{"formula": "trigonal Al3P2As", "sg": "#156", "xc": "PBEsol on HSE06 bands + SOC", "hole mobility at 300 K (in the basal plane) [cm²/(V s)]": 222.5, "hole mobility at 300 K (along c) [cm²/(V s)]": 24.64, "hole mobility at 300 K (in the strained plane, on average) [cm²/(V s)]": 222.5, "hole mobility at 300 K (normal to the strained plane) [cm²/(V s)]": 24.64}
{"formula": "wurtzite AlN", "sg": "P63mc", "case": "+2.25% shear strain between [0001] and [1-100]", "xc": "WC", "energy relative to the unstrained cell [meV/atom]": 1.847, "shear stress [GPa]": 2.498}
{"formula": "KLiCdS2", "sg": "P3m1", "xc": "PBEsol", "volume [Å³ per atom]": 22.6}
{"formula": "tetragonal ScOBr", "sg": "#129", "xc": "evGW0@PBEsol", "calculated band gap [eV]": 6.53}
{"formula": "cubic Ti3AlB", "sg": "#221", "xc": "r2SCAN", "density [g/cm³]": 3.906, "mean distance to the nearest neighbour [Å]": 2.305, "lattice constant a [Å]": 4.257, "mean distance from the Al site to its 12 nearest neighbours [Å]": 3.010}
{"formula": "tetragonal ScGeS", "sg": "#129", "xc": "AM05+U", "density of states within about 0.2 eV of the Fermi level [states/eV per atom]": 0.328}
{"formula": "SrMg4S5", "sg": "C2/m", "xc": "r2SCAN", "mean distance from S to its 6 nearest neighbours [Å]": 2.700}
{"formula": "tetragonal Na2Mg2SbBi", "sg": "#99", "xc": "r2SCAN+rVV10", "mean electron effective mass [electron masses]": 0.12}
{"formula": "triclinic V2O5", "sg": "#2", "case": "[100] axis strained uniaxially by +2%", "xc": "rVV10", "energy relative to the unstrained cell [meV/atom]": 0.457, "uniaxial stress, positive in tension [GPa]": 0.527}
{"formula": "rhombohedral ordered In0.2Al0.8P", "sg": "#160", "xc": "LDA", "formation energy [eV per atom]": -0.51}
{"formula": "rhombohedral Rb2InBiI6", "sg": "#148", "xc": "PBEsol", "remark": "doubtful", "static dielectric constant": 19.0}
{"formula": "rhombohedral KInC2O6", "sg": "#148", "case": "+1.6% biaxial strain parallel to (0001)", "xc": "PBEsol", "lowest optical phonon at the zone centre (negative if imaginary) [cm⁻¹]": 108.1, "mean electronic relative permittivity": 2.807, "long-wavelength refractive index (mean over directions)": 1.675, "birefringence (extraordinary less ordinary index)": -0.269}
{"formula": "monoclinic Ca3Cd2Se4Te", "sg": "#8", "xc": "LDA", "remark": "doubtful: it includes the strain energy of another functional's geometry", "energy of mixing from Ca5Se4Te and Cd5Se4Te in the I4/m structure [meV/atom]": 20.90}
{"formula": "tetragonal Sc4BiSb3Se4", "sg": "#107", "xc": "PET-OMat-S (machine-learned potential)", "remark": "without LO-TO splitting", "highest zone-center phonon frequency [cm⁻¹]": 230}
{"formula": "tetragonal ZrAu", "sg": "#129", "xc": "HSE06", "density of states within about 0.2 eV of the Fermi level [states/eV per atom]": 0.424, "mean Fermi velocity [10⁵ m/s]": 5.542}
{"formula": "tetragonal InGeS", "sg": "#129", "case": "lattice fixed to that of YGeS", "xc": "MACE-MPA-0 (machine-learned potential)", "remark": "without LO-TO splitting", "highest zone-center phonon frequency [cm⁻¹]": 184}
{"formula": "cubic TiHf2V", "sg": "#216", "xc": "PBEsol", "net magnetic moment [μB per atom]": 0.31}
{"formula": "rhombohedral Al4C3", "case": "+1.5% equibiaxial strain in (11-20), other strain components zero", "xc": "PET-OMAD-S (machine-learned potential)", "energy relative to the unstrained cell [meV/atom]": 5.997, "mean in-plane stress, positive in tension [GPa]": 5.436}
{"formula": "rhombohedral BAl4PSb4", "sg": "#160", "xc": "r2SCAN", "remark": "without LO-TO splitting", "highest zone-center phonon frequency [cm⁻¹]": 542}
{"formula": "monoclinic InSbS3", "sg": "#12", "case": "-1% biaxial strain parallel to (100)", "xc": "r2SCAN+D3(BJ)", "longest distance from In to its first shell of neighbours [Å]": 2.646, "strain normal to the (100) plane [%]": 0.784}
{"formula": "orthorhombic CaCu2O4", "sg": "#53", "xc": "PBEsol+U", "calculated band gap [eV]": 0.87}
{"formula": "TaRuFeZn", "sg": "F-43m", "xc": "PBEsol", "lowest optical phonon at the zone centre (negative if imaginary) [cm⁻¹]": 174.2}
{"formula": "tetragonal Mn2FeZn", "sg": "#123", "xc": "MACE-MPA-0 (machine-learned potential)", "lowest optical phonon at the zone centre (negative if imaginary) [cm⁻¹]": 86.08}
{"formula": "tetragonal VGe2", "sg": "#139", "case": "[001]–[110] shear strain: +3.6%", "xc": "PET-MAD-S 1.6 (machine-learned potential)", "lowest optical phonon at the zone centre (negative if imaginary) [cm⁻¹]": 172.9}